{"compound": "palladium diffusing through bulk iridium", "method": "DFT (r2SCAN)", "remark": "this method missed its lab check", "activation energy including any defect formation [eV]": 4.17}
{"compound": "Al diffusion along the Σ13 (31-40)[0001] symmetric tilt grain boundary in hcp Ru", "method": "DFT (r2SCAN)", "remark": "this method missed its lab check", "activation energy including any defect formation (along [0001]) [eV]": 2.76, "activation energy including any defect formation (along [5-720]) [eV]": 2.90, "activation energy in the easiest direction minus the bulk's [eV]": -1.99, "activation energy in the easiest direction minus the bulk's, plus the segregation energy [eV]": -2.73}